DFT results

| crystal | space group | functional | remark | result |
|---|---|---|---|---|
| ZnInPS | R3m, #160 | HSE06+SOC | - | undoped conductivity σ along lattice vector a divided by scattering time τ at 900 K 0.00016 ×10¹⁸ per Ω m s; undoped electrical conductivity over relaxation time along the c axis at 900 K 0.00012 ×10¹⁸ per Ω m s |
| CaPd3O4 | Pm-3n | r²SCAN+SOC | The undoped crystal's own electrons and holes change the coefficient by 10 μV/K or more up to 10²⁰ per cm³ at 300 K, up to 10²¹ at 600 K and up to 10²¹ at 900 K, and the second set's often at heavier doping and lower temperature too. Those values, of which some even have their sign reversed, hang on the overlap, and on giving electrons and holes the same relaxation time. r2SCAN can close a real gap | relaxation-time-normalized electrical conductivity of the undoped crystal at room temperature 14 ×10¹⁸ per Ω m s; relaxation-time-normalized electrical conductivity of the undoped crystal at 600 K 25 ×10¹⁸ per Ω m s; relaxation-time-normalized electrical conductivity of the undoped crystal at 900 K 35 ×10¹⁸ per Ω m s |